r²SCAN predicts that BaCa7F16 (Fm-3m) has a D_calc of 3.52 g/cc, an energy above the convex hull of competing phases of 31 meV per atom and an E_coh of 5.48 eV per atom.